First-principles data

1. unsupported (111) nanosheet comprising 5 cationic layers of m-HfO2 (P21/c), bare 1×2 slab: one-shot HSE06 on r2SCAN+rVV10 orbitals and geometries (remark: not checked against measurements; the k-mesh can miss a band edge) electron affinity (from the bulk band edge, mean of both faces) 2.35 eV